Calculated properties

orthorhombic Ca3NiZr4(AsO4)8 (Fmm2) by B3LYP -> E_f -2.2 eV per atom